Calculated properties

Formula & Space group & Functional & Result \\
\hline
Zr$_2$Ir(321) & I4/mcm, #140 & DFT-r2SCAN & surface energy 2.0 J/m2 \\
Pb$_2$CdW$_6$S$_{14}$Cl$_{14}$ & R$\bar{3}$, #148 & HSE06+D3 & volume 22 Å³/atom \\
SrYGe(001) & I4/mmm, #139 & DFT-r2SCAN & surface energy 0.5 J/m2 \\
LuCuO2 & P63/mmc & DFT-r2SCAN & magnetic moment 0.0 μB/atom \\